{"formula": "Co₂FeSi", "sg": "#225", "xc": "r²SCAN", "bulk modulus K [GPa]": 227}
{"formula": "SmIrSb", "sg": "#62", "xc": "r²SCAN", "bulk modulus K [GPa]": 131}